First-principles data

Task: estimate the DD-PBE0 on HSE06 geometries result for Ca replacing Zr complexed with F replacing O in monoclinic zirconium dioxide (charge 0, spin 1/2, on the O site with 3 Zr at a mean 2.09 Å, about C1 symmetry, nucleus: Zr with 7 O at 2.05 to 2.27 Å, 3.24 Å from the atom with the most spin) (remark: this charge is never the stable one; the isotropic part is numerically unsure by about 3 MHz; the isotropic part lacks core polarization).
Answer: isotropic ⁹¹Zr hyperfine coupling a 3.47 MHz